Simulation summary

tetragonal YLa2O4Cl (space group P4/mmm) / PBEsol / density: 5.465 g/cm³ / mean distance to the nearest neighbour: 2.426 Å / lattice constant a: 3.954 Å / lattice constant c: 9.059 Å / mean distance from the Y site to its 8 nearest neighbours: 2.396 Å
trigonal Sc2TiP3 (space group P-3m1) / r2SCAN / density: 3.631 g/cm³ / mean distance to the nearest neighbour: 2.582 Å / lattice constant a: 3.669 Å / lattice constant c: 9.048 Å / mean distance from the P site to its 6 nearest neighbours: 2.601 Å
Sc6Ru3Rh2 (space group Immm) / r2SCAN / density: 6.648 g/cm³ / mean distance to the nearest neighbour: 2.742 Å / lattice constant a: 4.541 Å / lattice constant b: 6.324 Å / lattice constant c: 13.55 Å / mean distance from the Rh site to its 14 nearest neighbours: 2.945 Å
Pb2MgSn2Se5 (space group R-3m) / r2SCAN / density: 6.609 g/cm³ / mean distance to the nearest neighbour: 2.965 Å / lattice constant a: 4.227 Å / lattice constant c: 52.17 Å / mean distance from the Se site to its 6 nearest neighbours: 2.999 Å
trigonal Rh5Cu (space group P-3m1) / PBEsol / density: 12.09 g/cm³ / mean distance to the nearest neighbour: 2.634 Å / lattice constant a: 2.665 Å / lattice constant c: 12.91 Å / mean distance from the Cu site to its 12 nearest neighbours: 2.636 Å
tetragonal TaPt2Al3 (space group P4/mmm) / r2SCAN / density: 11.96 g/cm³ / mean distance to the nearest neighbour: 2.696 Å / lattice constant a: 2.882 Å / lattice constant c: 10.89 Å / mean distance from the Pt site to its 8 nearest neighbours: 2.664 Å
monoclinic Sr2Li2TiSe5 (space group C2/m) / r2SCAN / density: 4.397 g/cm³ / mean distance to the nearest neighbour: 2.639 Å / lattice constant a: 13.65 Å / lattice constant b: 4.015 Å / lattice constant c: 10.13 Å / β of the conventional cell: 120.7 °
tetragonal SrEuHg4Sn4 (space group P4mm) / PBEsol / density: 9.139 g/cm³ / mean distance to the nearest neighbour: 2.965 Å / lattice constant a: 4.792 Å / lattice constant c: 12.00 Å / mean distance from the Hg site to its first shell of neighbours: 2.884 Å